Compound  Case  Method  Remark  Result
hydroxylated α-Al2O3(0001), with 15.3 bridging OH per nm²  reaction O-H* + Mn(EtCp)2 → O-Mn(EtCp)* + EtCpH (first ligand exchange), 1.37 nm² cell  r²SCAN+rVV10  not checked against measurements  product desorption energy 0.81 eV
bare monoclinic HfO2(-111)  band of the rock of CH3 bonded to Si (mixed with the antisymmetric Si-C stretch of CH3 bonded to Si; the 3rd highest in wavenumber of 3 such; 3 modes per cell) at the reacting site after the step SiMe3Cl → SiMe3* + Cl*, 1.3 nm² cell  GGA-PBEsol  such values missed their lab check in r2SCAN+rVV10; the product may have lower forms  ω_harm (intensity-weighted mean) 661 cm-1
amorphous ternary oxide containing gallium and zinc in a mole ratio of 1 to 2  Zn atom (bonded to 4 O; 3.70 Å from the defect) at an O vacancy holding one H (charge -1; as H on metal; the missing O was bonded to 4 Zn; nearest metals Zn at 1.7 Å, Zn at 2.0 Å, Zn at 2.3 Å, Zn at 2.7 Å and Zn at 3.3 Å)  r²SCAN  not checked against measurements; a learned potential made the glass; it may ionize in a larger cell; metals trap two of the electrons, and in HSE06 such forms are almost never as stable as charge +1; includes a lasting rearrangement of the glass; without the cell's charged background, about 0.2 eV higher per unit of positive charge; with the core hole its sign may differ  initial-state Zn 1s binding energy relative to the average for zinc in the defect-free film -0.11 eV; Zn 1s binding energy shift in the initial-state approximation, relative to the same atom without the defect -0.12 eV
beryllium-doped GaP (F-43m) with a dopant concentration of 7.7×10²⁰ atoms/cm³ (3.12% of the gallium replaced)  periodic dopants in the neutral charge state, lattice vectors of the r2SCAN-relaxed undoped host, spin-orbit effects omitted  HSE06 on r²SCAN geometries  not checked against measurements  free-hole count per dopant 1; theoretical band gap Eg of the undoped host 2.262 eV